Simulation summary

When cubic MgYPdAu [No. 216] is calculated with DFT (LDA), the mean atomic volume is 18.6 A^3/atom.

We ran DFT-PBEsol on monoclinic TiNbRu4Rh2Al4 [No. 12] and found that its mean density of states in a window of roughly ±0.4 eV centred on E_F is 0.306 states/eV per atom, its Voigt–Reuss–Hill shear modulus is 115.4 GPa, its aggregate Young's modulus Y (VRH) is 296.0 GPa, its highest Γ-point phonon frequency of the simulation cell is 349.9 1/cm, its formation energy referenced to the Cmmm phases of TiRu2RhAl2 and NbRu2RhAl2 is -8.903 meV per atom and its VRH Poisson's ratio is 0.283.